DFT results

| compound | case | functional | remark | desorption energy of the etch product [eV] |
|---|---|---|---|---|
| β-PbF₂ (111) facet | reaction Pb(OCH3)* + F* → Pb vacancy + PbF(OCH3)(g) at a top Pb atom (originally bonded to 7 F), 1.35 nm² surface cell | ωB97M-V//r2SCAN+rVV10 | not checked against measurements; the vacancy's form may be peculiar to r2SCAN+rVV10 | 2.78 |
| fluorinated α-phase Al₂O₃(0001) with 10.2 F per square nanometre | reaction Al(PMe3)* + 3 F* → Al vacancy + AlF3(PMe3)(g) at a top Al atom (originally bonded to 3 F and 3 O), for a reconstructed variant of the surface, lateral cell area 1.37 nm² | HSE06-D3(BJ)//r2SCAN+rVV10 | not checked against measurements; a state may be metastable; the starting site has a lower form; the surface has many rebuilt forms, and lower ones may exist | 5.12 |
| pristine bixbyite In₂O₃(111) surface | reaction InCl3(NH3)2* + 3 H* (on O) → In vacancy holding 3 H + InCl3(NH3)2(g) at a top In atom (originally bonded to 5 O), 1.78 nm² surface cell | rev-vdW-DF2//r2SCAN+rVV10 | not checked against measurements | 2.77 |
| δ-ZnCl₂(100) surface | reaction Zn(HCOO)2* → Zn vacancy + Zn(HCOO)2(g) at a top Zn atom (originally bonded to 4 Cl), 1.82 nm² surface cell | rev-vdW-DF2//r2SCAN+rVV10 | not checked against measurements | 2.58 |
| α-AlF3(01-12) with one added AlF3 unit | reaction Al(CO)2* + 3 F* → AlF3(CO)2(g) at the added Al atom (originally bonded to 5 F), 1.92 nm² cell | ωB97M-V//r2SCAN+rVV10 | not checked against measurements; a state may be metastable | 2.26 |
| MgCl₂(10-14) surface | reaction Mg(PEt3)2* + 2 Cl* → Mg vacancy + MgCl2(PEt3)2(g) at a top Mg atom (originally bonded to 5 Cl), 1.56 nm² surface cell | HSE06-D3(BJ)//r2SCAN+rVV10 | not checked against measurements; a state may be metastable | 2.57 |
| amorphous-phase GaF₃ | reaction Ga(acac)3* → Ga vacancy + Ga(acac)3(g) at a top Ga atom (originally bonded to 5 F), 1.39 nm² surface cell | r2SCAN+rVV10 | not checked against measurements; a state may be metastable; crowded by its periodic images; one site of one small amorphous model | 2.89 |
| fluorinated wurtzite ZnO (10-10) surface with an F coverage of 11.9 nm⁻² | reaction ZnCl* + F* → Zn vacancy + ZnFCl(g) at a top Zn atom (originally bonded to 4 F and 1 O), 1.34 nm² surface cell | HSE06-D3(BJ)//r2SCAN+rVV10 | not checked against measurements; the surface is metastable, as it has a lower form | 2.56 |
| β-ZrF₄(100) + 1 ZrF₄ unit | reaction Zr(py)* + 4 F* → ZrF4(py)(g) (py = pyridine) at the added Zr atom (originally bonded to 6 F), 1.54 nm² surface cell | HSE06-D3(BJ)//r2SCAN+rVV10 | not checked against measurements | 2.35 |
| chlorinated m-HfO₂(-111), Cl areal density 9.2 × 10¹⁴ cm⁻² | reaction Hf(THF)* + 4 Cl* → Hf vacancy + HfCl4(THF)(g) at a top Hf atom (originally bonded to 4 O and 3 Cl), 1.31 nm² surface cell | RPBE//r2SCAN+rVV10 | not checked against measurements; includes the strain of a crowded layer; may include a rearrangement of the surface | -0.04 |
| bare hexagonal La2O3(0001) | reaction La(HCOO)3* + 3 H* (on O) → La vacancy holding 3 H + La(HCOO)3(g) at a top La atom (originally bonded to 6 O), 1.20 nm² cell | ωB97M-V//r2SCAN+rVV10 | not checked against measurements | 5.13 |
| LaF₃(0001) surface | reaction La(OiPr)* + 2 F* → La vacancy + LaF2(OiPr)(g) at a top La atom (originally bonded to 9 F), 1.33 nm² surface cell | r2SCAN+rVV10 | not checked against measurements | 6.58 |
| fluorinated anatase TiO2(101), with 10.3 F per nm² | reaction Ti(hfac)* + 3 F* → Ti vacancy + TiF3(hfac)(g) at a top Ti atom (originally bonded to 4 O and 2 F), 1.16 nm² cell | r2SCAN+rVV10 | not checked against measurements | 3.60 |
| InF3(01-12) | reaction In(C2H5)* + 2 F* → In vacancy + InF2(C2H5)(g) at a top In atom (originally bonded to 6 F), 1.17 nm² cell | HSE06-D3(BJ)//r2SCAN+rVV10 | not checked against measurements; a state may be metastable | 3.81 |
| β-ZrF4(100) with one added ZrF4 unit | reaction Zr(py)2* + 4 F* → ZrF4(py)2(g) (py = pyridine) at the added Zr atom (originally bonded to 6 F), 1.54 nm² cell | ωB97M-V//r2SCAN+rVV10 | not checked against measurements; a state may be metastable; crowded by its periodic images | 2.99 |
| MnCl₂(10-14) surface | reaction Mn(CO)* + 2 Cl* → Mn vacancy + MnCl2(CO)(g) at a top Mn atom (originally bonded to 5 Cl), 1.58 nm² surface cell | ωB97M-V//r2SCAN+rVV10 | not checked against measurements | 3.12 |
| amorphous-phase AlOF | reaction Al(Me2amd)* + 2 F* → Al vacancy + AlF2(Me2amd)(g) (Me2amd = N,N'-dimethylacetamidinate) at a top Al atom (originally bonded to 4 F and 2 O), for a reconstructed variant of the surface, lateral cell area 1.39 nm² | ωB97M-V//r2SCAN+rVV10 | not checked against measurements; one site of one small amorphous model | 5.52 |
| NiCl2(10-14) | reaction Ni(NH3)2* + 2 Cl* → Ni vacancy + NiCl2(NH3)2(g) at a top Ni atom (originally bonded to 5 Cl), 1.44 nm² cell | ωB97M-V//r2SCAN+rVV10 | not checked against measurements; another spin state is close in energy | 3.12 |
| fluorinated monoclinic ZrO2(-111), with 18.0 F per nm² | reaction ZrCl4* → Zr vacancy + ZrCl4(g) at a top Zr atom (originally bonded to already come out onto the surface, 6.4 Å from its site, and has 6 F), in a rebuilt form of the surface, 1.33 nm² cell | rev-vdW-DF2//r2SCAN+rVV10 | not checked against measurements; a state may be metastable; the surface has many rebuilt forms, and lower ones may exist; the surface is metastable, as it has a lower form | 1.60 |
| SnF₄(001) surface | reaction Sn(PMe3)2* + 4 F* → Sn vacancy + SnF4(PMe3)2(g) at a top Sn atom (originally bonded to 6 F), 1.65 nm² surface cell | ωB97M-V//r2SCAN+rVV10 | not checked against measurements; a state may be metastable | 3.95 |
| HfF₄(100) surface | reaction Hf(Me2amd)* + 3 F* → Hf vacancy + HfF3(Me2amd)(g) (Me2amd = N,N'-dimethylacetamidinate) at a top Hf atom (originally bonded to 6 F), 1.52 nm² surface cell | RPBE//r2SCAN+rVV10 | not checked against measurements | 0.65 |
| LaCl₃(10-10) surface | reaction La(CH3)3* → La vacancy + La(CH3)3(g) at a top La atom (originally bonded to 8 Cl), 1.96 nm² surface cell | r2SCAN+rVV10 | not checked against measurements | 3.89 |
| Ir(111) with an adatom | reaction Ir(hfac)3* → Ir(hfac)3(g) at the added Ir atom (originally bonded to 3 Ir), 1.59 nm² cell | rev-vdW-DF2//r2SCAN+rVV10 | not checked against measurements | 2.58 |
| YF₃(010) surface | reaction Y(TMEDA)* + 3 F* → Y vacancy + YF3(TMEDA)(g) (TMEDA = tetramethylethylenediamine) at a top Y atom (originally bonded to 8 F), 1.66 nm² surface cell | r2SCAN+rVV10 | not checked against measurements | 5.60 |